DFT results

cleavage of the Al–O bond by H2O2 (O–O bond retained) in water for the Al(OH)F(H2O)-OAl(OH)2(H2O) cluster model of Al2O3, 3 further explicit waters, etchant at 1 mol/L, a path on which the metal first binds the new group | PBE0-D3(BJ)/SMD//B3LYP-D4 (remark: this method missed its lab check; includes the metal's uptake of water; the metal may hold too few waters; forms with a further bridge, which can be much lower, were left out) | Gibbs energy of the product complex relative to the separated reactants (25 °C): 7.2 kJ/mol
one Cd atom on free-standing pristine monolayer 1H-TaS2 | rev-vdW-DF2 (remark: not checked against measurements) | barrier to pass through the sheet from where it lands: 4.31 eV